First-principles data

With HSE06, we obtain for the (010) face of Al2MgBa2As4 (C2/m) (8.1 Å thick film) a calculated minimum direct band gap of 0.704 eV.

Calculations on Cd5S2Se3 (I-4m2) with PBEsol yield a calculated minimum direct band gap of 0.629 eV.

With HSE06, we obtain for the (010) face of CdMgSe2 (Cm) (6.4 Å thick film) a calculated minimum direct band gap of 2.956 eV.

With r²SCAN+D4, we obtain for the (100) face of NaO (Immm) (12.5 Å thick film) a calculated minimum direct band gap of 2.233 eV.

Calculations on the (001) face of CdTl2GeSe4 (I-42m) (6.7 Å thick film) with r2SCAN yield a calculated minimum direct band gap of 0.216 eV. Experiment gives bulk CdTl2GeSe4 (tetragonal, I-42m) a band gap of 1.71 eV.

With HSE06+D3, we obtain for a free-standing 2D crystal of InSiS3 (P-31m) (1 monolayer) a calculated minimum direct band gap of 3.063 eV.

Calculations on the (010) face of InMgCsAs2 (C2/m) (8.8 Å thick film) with r2SCAN yield a calculated minimum direct band gap of 0.879 eV.

With LDA, we obtain for TlCl (Fm-3m) a calculated minimum direct band gap of 2.276 eV. In experiments on TlCl (CsCl structure, Pm-3m), the smallest direct gap is 3.41 eV (4.2 K, X6+ to X6-).